Simulation summary

Q: What does transition-state theory on HSE06//r²SCAN+rVV10 with r²SCAN+rVV10's prefactor give for a single Co adatom on uncoated GaAs(110) (remark: the same calculation in r2SCAN+rVV10 missed its lab check on barriers; it lies within the top layers, so is no ordinary adatom; assumes that the spin changes freely along the path)?
A: The jump rate per path along the easiest diffusion direction at 25 °C is 8.1e+08 s⁻¹, the jump rate per path along the easiest diffusion direction at 100 °C is 4.3e+09 s⁻¹, the jump rate per path along the easiest diffusion direction at 250 °C is 2.9e+10 s⁻¹ and the jump rate per path along the easiest diffusion direction at 400 °C is 8.5e+10 s⁻¹.